{"formula": "vacancy-ordered double perovskite TiCs2Cl6", "xc": "r²SCAN+rVV10", "shear modulus G [GPa]": 8, "E-modulus [GPa]": 21}
{"formula": "BaAg2Sn2", "sg": "I4/mmm", "xc": "r²SCAN", "shear modulus G [GPa]": 19, "E-modulus [GPa]": 50}